Computed values

Formula & Space group & Functional & Result \\
\hline
intermetallic WPd$_6$Zn & P4/mmm & r2SCAN meta-GGA & Pd–Pd nearest-neighbor distance 2.71 Å; shortest W–Pd bond length 2.71 Å; shortest Pd–Zn bond length 2.75 Å \\
FeRuRhSn & F-43m & r2SCAN meta-GGA & shortest Fe–Rh bond length 2.69 Å; shortest Fe–Ru bond length 2.69 Å; shortest Ru–Sn bond length 2.69 Å \\
C$_{15}$H$_{17}$N$_5$O$_2$ & P$\bar{1}$ & r²SCAN+rVV10 & shortest C–H bond length 1.08 Å; shortest C–O bond length 1.22 Å; N–N nearest-neighbor distance 1.30 Å; shortest C–N bond length 1.31 Å; C–C nearest-neighbor distance 1.38 Å \\
Cr$_3$Zn$_2$N (chromium zinc nitride) & P4$_1$32 & r2SCAN meta-GGA & shortest Cr–N bond length 2.06 Å; Zn–Zn nearest-neighbor distance 2.44 Å \\
Co6OF11 & Amm2 & r²SCAN+U & shortest Co–O bond length 1.73 Å; shortest Co–F bond length 1.99 Å \\
LiTlPuCl$_5$ (lithium thallium plutonium chloride) & C2/c & r²SCAN+rVV10 & shortest Li–Cl bond length 2.34 Å; shortest Pu–Cl bond length 2.71 Å; shortest Tl–Cl bond length 3.13 Å \\
Ni3 Se2 Te2 V1 & Cmm2 & r2SCAN meta-GGA & shortest V–Se bond length 2.34 Å; shortest Ni–Se bond length 2.35 Å; shortest Ni–Te bond length 2.50 Å \\
Cl2 I1 Na1 & R$\bar{3}$m & r²SCAN+rVV10 & shortest I–Cl bond length 2.57 Å; shortest Na–Cl bond length 2.80 Å \\